| crystal | symmetry | case | experimental value | theory | result |
|---|---|---|---|---|---|
| barium digermanide (BaGe<sub>2</sub>) | P-3m1 | fixed BaSi<sub>2</sub> cell | unstrained BaGe2 (orthorhombic, Pnma): band gap 1.0 eV | r2SCAN+D3(BJ) | computed band gap 0.0 eV |
| dihafnium silicide (Hf<sub>2</sub>Si) | I4/mcm | +3% uniaxial strain parallel to [100] | - | HSE | computed band gap 0.0 eV |
| CaSnBi2O8 | Imm2 | - | - | r²SCAN | ρ<sub>calc</sub> 7.063 g/cm^3; nearest-neighbor distance averaged over all atoms 2.085 Å; a 6.989 Å; unit-cell parameter b 7.048 Å; lattice parameter c 13.45 Å |
| Au2CdZn | P4/mmm | - | - | GAM | E<sub>form</sub> -0.2 eV atom⁻¹ |